Simulation summary

BaCaMn2Bi4 (P4mm) was studied in PBE (remark: not the ground state; doubtful), where its electronic density of states near the Fermi level (within about 0.2 eV) equals 0.604 states/eV per atom.

B2 LuAu (Pm-3m) ((111)-plane biaxial strain: -2%) was studied in SCAN, where its electronic density of states near the Fermi level (within about 0.2 eV) equals 0.425 states/eV per atom, its average Fermi velocity equals 8.262 10⁵ m/s, its E_strain equals 11.46 meV atom⁻¹ and its average of the two in-plane principal stresses (tension taken as positive) equals -4.019 GPa.

Within PBEsol, Sb2GaP3 (Imm2) (using the In2GaP3 cell parameters) is found to have an electronic density of states near the Fermi level (within about 0.2 eV) of 0.543 states/eV per atom.

WNbSe2Te2 (P-6m2) was studied in rev-vdW-DF2, where its electronic density of states near the Fermi level (within about 0.2 eV) equals 0.587 states/eV per atom.

Within r2SCAN, Ba2NbRuO6 (Fm-3m) is found to have an electronic density of states near the Fermi level (within about 0.2 eV) of 0.321 states/eV per atom, a spin polarization near EF of -99.90 % and a maximum local spin moment of 0.818 Bohr magnetons.

CoMnP (P-62m) (Amm2 starting geometry) was studied in PBEsol, where its electronic density of states near the Fermi level (within about 0.2 eV) equals 0.605 states/eV per atom, its spin polarization near EF equals -19.69 %, its maximum local spin moment equals 2.602 Bohr magnetons and its energy per atom referenced to the P-62m structure equals 0.17 meV atom⁻¹.

Within PBEsol, LiPd (P-6m2) ((10-10)-plane biaxial strain: -1.5%) is found to have an electronic density of states near the Fermi level (within about 0.2 eV) of 0.315 states/eV per atom, an average Fermi velocity of 7.609 10⁵ m/s, an E_strain of 3.439 meV atom⁻¹ and an average of the two in-plane principal stresses (tension taken as positive) of -2.580 GPa.

Within LDA, Cu6ZnGe (P-6m2) ((0001)-plane biaxial strain: -0.8%) is found to have an electronic density of states near the Fermi level (within about 0.2 eV) of 0.289 states/eV per atom.